crystal; case; functional; remark; isotropic ¹³C hyperfine coupling a [MHz]; axial ¹³C hyperfine coupling b (A∥ = a + 2b) [MHz]; net spin on the atom (in its Voronoi cell) [electrons]; net s spin on the atom (in its PAW sphere) [electrons]; net p spin on the atom (in its PAW sphere) [electrons]
4H-SiC; Fe-for-Si substitution (FeSi), 4H polytype, charge +2, spin 1, on the hexagonal site of Si, about C3v symmetry, nucleus: C with 1 Fe at 1.91 Å and 3 Si at 1.92 to 1.93 Å, 1.91 Å from the atom with the most spin, mean of 3 alike; hybrid DFT (HSE06); may be spin-contaminated; -12.1; -6.19; -0.155; -0.007; -0.101